Computed values

a-SiO2 (4.1 F/nm²), etch step (*O)SiF3 + HF(g) + NH3(g) → *OH + NH3(g) + SiF4(g) (HF breaking the last Si-O back bond, with NH3 as the proton's relay; once the site has reacted with 1 HF), reaction site: Si, initial bonds to F: 1.56, 1.57 and 1.57 Å, to O: 1.61 Å, bond broken: 1.61 Å, cell area: 1.45 nm² by HSE06-D3(BJ)//r2SCAN+rVV10 with a CCSD(T) cluster correction (remark: not checked against measurements; a lower adsorbed state, with the proton already passed, may exist; one patch of a glass that a learned potential made; one site of one small amorphous model; the surface is metastable, as it has a lower form) => E(slab with both reactants co-adsorbed) − E(slab) − ΣE(isolated molecules) -1.04 eV
aluminum vacancy defect on the (100)-oriented surface of CsCl-type OsAl terminated by Al atoms, most stable termination, unreconstructed by DFT-PBEsol (remark: not checked against measurements) => E_f^eff at 300 °C (relative to stoichiometric bulk) 1.15 eV
gaseous Pd(acac)2, name: bis(acetylacetonato)palladium by ωB97M-V without VV10//ωB97X-D3(BJ) => μ 0.00 D
alpha-Ge, N_Ge–V_Ge complex, total magnetic moment 1 μB for q = 0 and 0 μB for q = -1 by HISS (remark: the spin is unsure; a lower electronic state was found; such values missed their lab check) => spectral width of the emission at T = 0 K (e⁻ capture, initial q = 0) 0.11 eV, full width at half maximum of the emission band at 0 K for hole capture at charge -1 0.10 eV
4-atom iridium cluster on an unsupported MoS2 monolayer with one out of 16 upper-layer S atoms missing, unreacted with the surface by DFT-PBEsol (remark: the same calculation in r2SCAN+rVV10 missed its lab check) => energy of the heaped or upright form less the flat-lying form -1.35 eV
the gas-phase dissociative ionization e⁻ + AlCl3(OH2) → AlCl3 + H2O⁺ + 2 e⁻ by r2SCAN-D4//ωB97X-D3(BJ) (remark: not checked against measurements) => reaction threshold energy from thermochemistry at 0 K 13.49 eV
CF2/fluorinated w-ZnO(10-10) (11.9 F nm⁻²), coverage 0.75 per nm², reacted: split into CF (on O and Zn) and F (on Zn), 1 C-F bond opened by RPBE-D3//r2SCAN+rVV10 (remark: not checked against measurements; the surface is metastable, as it has a lower form; other products may be lower) => energy change on reactive adsorption of the gas-phase molecule (negative if exothermic) -1.65 eV
amorphous Ga2O3, O atom (bonded to 3 Ga at 1.88 to 1.92 Å) (the lower in coupling of 2 such), defect-free, quenched sample 2 by DFT-r2SCAN (remark: such values missed their lab check; a learned potential made the glass) => ¹⁷O quadrupolar coupling constant C_Q 5.24 MHz, EFG asymmetry parameter η 0.55